DFT results

HISS run on NpO₂F₂ (R3̄m, no. 166), two-dimensional crystal, 1 layer thick finished: theoretical band gap = 5.41 eV
HSE06 run on AlGa₄InSb₆ (Cm, no. 8), (010) slab, 19.6 Å thin film finished: theoretical band gap = 1.20 eV
r2SCAN+D3(BJ) run on TiZrHfTeSe₅ (Cm, no. 8) finished: theoretical band gap = 0.00 eV
HSE06 run on elpasolite CrNaK₂F₆, (110) slab, 8.8 Å thin film finished: theoretical band gap = 5.08 eV